Simulation summary

crystal & space group & system & method & result \\
\hline
Tl$_{3}$NbS$_{4}$ & I$\bar{4}$3m & - & r2SCAN+rVV10 & ΔE$_{f}$ -0.77 eV per atom \\
ScNi & Pm$\bar{3}$m & - & RPA on RPBE's orbitals, for r2SCAN's lowest face & γ$_{RPA}$ 1.59 J/m2 \\
Ti$_{2}$Sb$_{3}$Se$_{2}$S$_{2}$ & P$\bar{1}$ & - & r2SCAN+D4 & ΔE$_{f}$ -0.93 eV per atom \\
YPd5Tl2 & I4/mmm & (001) surface & DFT (r2SCAN) & surface formation energy 0.20 J/m2 \\